DFT results

Compound & Symmetry & Theory & Result \\
\hline
Mg2CuAlSe4 & I-42m & TASK & electron effective mass m* 0.23 m0 \\
ordered NaIn0.5Ga0.5H2 & Amm2 & PET-OMAD-S+D3(BJ) (machine-learned potential) & volume 14.9 Å^3/atom \\